DFT-PBEsol run on Y2C (R-3m), -1% biaxial strain in the (0001) plane finished: ε_⊥ (normal to the (0001) plane) = 0.409 %
PBE+D3(BJ) run on 2H-SnS2 (P-3m1), -3% biaxial strain in the (0001) plane finished: ε_⊥ (normal to the (0001) plane) = 2.401 %
DFT-PBEsol run on wurtzite InN (P63mc), +3.6% biaxial strain in the (0001) plane finished: ε_⊥ (normal to the (0001) plane) = -3.021 %
DFT-PBEsol run on GaBNP (P3m1), +2.4% biaxial strain in the (0001) plane finished: ε_⊥ (normal to the (0001) plane) = -0.520 %
DFT (r2SCAN) run on GaBAs2 (R3m), +1.6% biaxial strain in the (0001) plane finished: ε_⊥ (normal to the (0001) plane) = -0.524 %
DFT-PBEsol run on RbYS2 (R-3m), -2% biaxial strain in the (0001) plane finished: ε_⊥ (normal to the (0001) plane) = 1.261 %
DFT-PBEsol run on layered LiNbO2, -0.75% biaxial strain in the (0001) plane finished: ε_⊥ (normal to the (0001) plane) = 0.275 %
DFT-PBEsol run on nickeline (NiAs), -1% biaxial strain in the (0001) plane finished: ε_⊥ (normal to the (0001) plane) = 0.986 %